DFT results

- wurtzite AlN (P6_3mc), Ca–B complex (Ca_{Al}–B_{Al}), 0 charge state, S = 1/2, symmetry close to Cs: r2SCAN on HSE06 geometries N↑ − N↓ summed over all Al atoms 0.00 electrons, N↑ − N↓ summed over all B atoms 0.00 electrons, N↑ − N↓ summed over all Ca atoms 0.00 electrons, N↑ − N↓ summed over all N atoms 1.00 electrons